First-principles data

Formula  Space group  Method  Bulk modulus B0 [GPa]
Mg₄La₄Bi₃SbO₂  Amm2  MACE-MPA-0 (machine-learned potential)  55
V4Pd5  I4/mmm  MEAM (force field)  196